[PBEsol] W2Co3Ni3(10-10) slab in #155, 7.7 Å thin film: surface energy per unit area = 2.99 J/m²
[r2SCAN] ZrOsAs in P-62m: density of electronic states g(E) within roughly 0.2 eV on either side of the Fermi level = 0.587 states/eV per atom
[r2SCAN] La4Sn2O in #11, neutral La monovacancy (14-fold site), 28-atom simulation cell: density of electronic states g(E) within roughly 0.4 eV on either side of the Fermi level = 0.667 states/eV per atom
[HSE06] BaLaAl2Ge2 in #164 (remark: doubtful: it includes the strain energy of another functional's geometry): E_form = -0.65 eV atom⁻¹